Calculated properties

According to r²SCAN, Cu3POSe3(0 0 1) surface (Cm, No. 8) has a γ_surf of 0.22 J/m2.
At the r²SCAN level, Ba3CaH2S3 (P4/mmm, No. 123) shows a shear elastic modulus of 27 GPa and a modulus of elasticity in tension of 67 GPa.
According to r²SCAN, Ba3Sr4Ge13 (P21/m) has a formation energy of -0.57 eV atom⁻¹.
At the r²SCAN level, the (100) surface of HfTa3C4 (Pm-3m) shows an E_ads(H) from r2SCAN of -0.06 eV.
According to r²SCAN, a neutral vacancy on the O sublattice in LiZnTaO4 (Imma, No. 74) (O-rich) has an E_form of 5.36 eV.
According to r²SCAN, LaY3Hf3N8(1 3 0) surface (Cmc2_1, No. 36) has an ionization potential (IP) of 3.31 eV.
At the r2SCAN0 level, Lu2ScAlO6 (P2_1/c, No. 14) shows a calculated band gap E_g of 7.70 eV.
At the r²SCAN level, ScNi3Cu2(11-20) surface (R3m, No. 160) (spin polarization neglected) shows a vacuum work function of 4.13 eV.